Calculated properties

Within HSE06+D3(BJ), GeSn2S3Se3 (space group #146) is found to have a formation enthalpy of -0.4 eV per atom. Within GGA-PBEsol, Ga2CaSiPN3 (space group #8) is found to have an atomic volume of 14 Å^3/atom. Within GAM, LaScNi2 (space group Amm2) is found to have a formation enthalpy of -0.2 eV per atom. Within HSE12, MoVGe4 (space group #12) is found to have a computed band-gap energy of 0.0 eV. LiBaN (space group P42/mmc) was studied in LDA (remark: without LO-TO splitting), where its highest optical phonon frequency at Γ equals 581 cm^-1. Within HSE, HfZr3CN3 (space group #99) is found to have a near-Fermi-level density of states (DOS, window half-width ≈ 0.2 eV) of 0.249 states/eV per atom. skippenite (Bi2Se2Te) (space group #166) ((0001) plane strained biaxially by +1.5%) was studied in SCAN+rVV10, where its ΔE vs. the undeformed cell equals 2.946 meV/atom and its mean biaxial stress (tension positive) equals 1.062 GPa. Al3Ga5N8 (space group #160) was studied in HSE, where its computed smallest direct gap equals 3.464 eV. Within SevenNet-0 (machine-learned potential), Hf3FeMn2Sb6 (space group #162) is found to have a Voigt–Reuss–Hill shear modulus of 24.45 GPa, a polycrystalline Young's modulus (Hill) of 65.74 GPa, a maximum zone-centre phonon frequency ω_max of the modelled cell of 192.6 cm^-1, an energy relative to the composition-weighted average of MnHfSb2 and FeHfSb2 in their P-3m1 forms of 23.63 meV/atom, a Voigt-Reuss-Hill Poisson ratio ν_VRH of 0.344 and a longitudinal wave velocity of the polycrystalline aggregate of 3.413 km s⁻¹. TlPd5 (space group #65) was studied in HISS, where its computed band-gap energy equals 0.0 eV. Co2MgCa2 (space group #71) was studied in r²SCAN (remark: doubtful: it relaxed to a cell whose proportions differ from the given one's by over 8%), where its lowest zone-center optical phonon frequency (negative if imaginary) equals -358.0 cm^-1. In2Au4AsBi (space group #139) was studied in GGA-PBEsol, where its atomic volume equals 22 Å^3/atom. bismuth disulfide (BiS2) (space group #2) (using the BiSe2 cell parameters) was studied in rVV10 (remark: without LO-TO splitting), where its highest optical phonon frequency at Γ equals 428 cm^-1. Within GGA-PBEsol, Au2Nb3 (space group #139) (+3% strain along the [100] axis, no transverse cell relaxation) is found to have a lowest zone-center optical phonon frequency (negative if imaginary) of 89.00 cm^-1. Within BEEF-vdW, Ba3Sb2S4Te2 (space group #166) is found to have an atomic volume of 33 Å^3/atom. rubidium hexafluorotantalate (RbTaF6) (space group #225) (+3% uniaxial deformation along [111]) was studied in r²SCAN, where its low-frequency dielectric constant equals 3. Ga2InP2As (space group #119) ((001) plane strained biaxially by +3.6%) was studied in HSE, where its computed band-gap energy equals 1.1 eV. Within LDA, BiOsBa2O6 (space group #148) (+1.5% uniaxial deformation along [1-100]) (remark: not the ground state) is found to have a highest spin magnetic moment among all atomic sites of 1.782 μ_B. Within r²SCAN, PtTi2 (space group #139) is found to have an atomic volume of 16 Å^3/atom. Within GGA-PBEsol, HfHgAg2STe3 (space group #8) is found to have a computed smallest direct gap of 0.636 eV. PtBaSe6 (space group #2) was studied in vdW-DF-cx (remark: doubtful), where its conduction-band effective mass equals 0.47 m₀. Al4InP2Sb3 (space group #160) was studied in HISS, where its computed smallest direct gap equals 0.528 eV. Within r²SCAN, KInS2 (space group R-3m) is found to have a formation enthalpy of -1.1 eV per atom. AlRu7 (space group #187) was studied in HSE, where its near-Fermi-level density of states (DOS, window half-width ≈ 0.2 eV) equals 0.594 states/eV per atom.